Calculated properties

| formula | symmetry | system | functional | remark | result |
|---|---|---|---|---|---|
| tetragonal KCsH2Cl4 | I422 | - | DFT-r2SCAN | doubtful | harmonic average of the effective mass of holes over crystal directions 1.460 m0 |
| monoclinic Zn3MgPb2S6 | Pm | in the unit cell of Cd2MgZn3S6 | GLLB-SC | - | harmonic average of the effective mass of holes over crystal directions 0.633 m0 |
| C3O2 | Cmce | - | DFT-r2SCAN | doubtful | harmonic average of the effective mass of holes over crystal directions 2.761 m0 |
| tetragonal AlKSe2 | I4/mcm | - | DFT-r2SCAN | doubtful | harmonic average of the effective mass of holes over crystal directions 1.208 m0 |
| monoclinic C4H10F4GeS2 | P21/c | 4.5 GPa | r2SCAN+D3(BJ) | doubtful | harmonic average of the effective mass of holes over crystal directions 7.917 m0 |
| rhombohedral Al3GaBP5 | R3m | -0.5% (10-10) biaxial strain | DFT-PBEsol | - | harmonic average of the effective mass of holes over crystal directions 0.307 m0; strain energy per atom 0.584 meV per atom; mean in-plane stress σ_∥ (positive = tensile) -0.978 GPa |
| orthorhombic Ga5Sb2AsS3 | Pmm2 | - | DFT-r2SCAN | - | harmonic average of the effective mass of holes over crystal directions 0.210 m0 |
| triclinic C32H30O8S2 | P-1 | - | v2-sregTM | doubtful | harmonic average of the effective mass of holes over crystal directions 5.424 m0 |
| trigonal Mo2S2SeTe | P3m1 | -2% (0001) biaxial strain | r2SCAN+rVV10 | - | harmonic average of the effective mass of holes over crystal directions 1.276 m0; strain energy per atom 12.75 meV per atom; mean in-plane stress σ_∥ (positive = tensile) -5.028 GPa |
| tetragonal HgZnCuBSe4 | I-4 | uniaxial ε_[100] = +1%, ε_⊥ = 0 | DFT-r2SCAN | - | harmonic average of the effective mass of holes over crystal directions 0.291 m0; strain energy per atom 0.657 meV per atom; uniaxial stress (tension positive) 1.046 GPa |
| tetragonal Sn2LaCsO6 | P4/mmm | uniaxial [001] strain of -0.5% | r2SCAN+rVV10 | doubtful | harmonic average of the effective mass of holes over crystal directions 2.184 m0 |
| monoclinic Zn2CaCs2S4 | C2/m | - | DFT-PBEsol | - | harmonic average of the effective mass of holes over crystal directions 0.759 m0 |